* SnSi₆CGe₆ (No. 8): HSE06 hybrid DFT D(E) averaged from about 0.4 eV below to about 0.4 eV above EF 0.051 states/eV per atom
* InAl3N3P (Pm): M06-SX computed maximum gap around the Fermi energy 0.875 eV, computed energy gap between occupied and unoccupied states 0.875 eV
* BaCa3Zr2Ti2O12 (R3m): LAK (remark: doubtful: it includes the strain energy of another functional's geometry) enthalpy of formation -3.5 eV/atom
* ScGaAl₈N₁₀ (No. 8): HSE06 hybrid DFT computed E_gap 4.5 eV